First-principles data

r2SCAN gives rhombohedral Ni3S2 a ħω_max of 46 meV.